Calculated properties

Compound, Symmetry, System, Method, Remark, Result
MoAl2, Cmcm, -, SCAN+rVV10, -, density of states within about 0.2 eV of the Fermi level 0.268 states/eV per atom
Ni2Ga2Al, -, "(11-20) film, about 8 Å thick (on the ordered crystal's own axes), with Si for the outermost Al", DFT-LDA, -, density of states within about 0.2 eV of the Fermi level 0.426 states/eV per atom
tetragonal Ni₆GeTe₂(100) slab, I4mm, slab thickness = 3.7 Å, optPBE-vdW, -, density of states within about 0.2 eV of the Fermi level 1.137 states/eV per atom
monoclinic Ba₃Au₄Cu₂(010) slab, C2/m, slab thickness = 9.2 Å, r²SCAN, -, density of states within about 0.2 eV of the Fermi level 0.333 states/eV per atom
La₃Pt₃P₂, -, "(001) slab, approximately 8 Å thick, indexed in the unit cell of the ordered structure", r²SCAN, -, density of states within about 0.2 eV of the Fermi level 0.568 states/eV per atom
tetragonal ErAu₄(101) slab, I4/m, slab thickness = 3.5 Å, GGA-PBEsol, -, density of states within about 0.2 eV of the Fermi level 1.713 states/eV per atom; spin polarisation near the Fermi level -85.49 %; largest spin moment on one atom 2.534 μB
monoclinic LaPd₂Sn₂(110) slab, C2/m, slab thickness = 13.0 Å, GGA-PBEsol, -, density of states within about 0.2 eV of the Fermi level 0.513 states/eV per atom
Sr₂PdIn₂, -, "(001) slab, film thickness ~11 Å, plane indexed on the ordered lattice, Al replacing the outermost In atoms", r²SCAN, -, density of states within about 0.2 eV of the Fermi level 0.665 states/eV per atom
trigonal Sr₂PtIn₆(10-10) slab, P-3m1, slab thickness = 11.2 Å, HSE, doubtful, density of states within about 0.2 eV of the Fermi level 0.346 states/eV per atom
Ba8ZnGa2, C2/m, "(110) surface, 11.0 Å film", r²SCAN+D4, -, density of states within about 0.2 eV of the Fermi level 1.013 states/eV per atom
tetragonal Ti₄Ru₅Al(101) slab, P4/mmm, slab thickness = 6.0 Å, GGA-PBEsol, -, density of states within about 0.2 eV of the Fermi level 0.510 states/eV per atom
TaRu3Ge2, -, "(101) film, about 11 Å thick (on the ordered crystal's own axes)", r²SCAN, -, density of states within about 0.2 eV of the Fermi level 0.480 states/eV per atom